Computed values

Formula; Space group; Method; Formation energy [eV per atom]
MnMo2Cl6; P42/mmc; r2SCAN+U; -1.06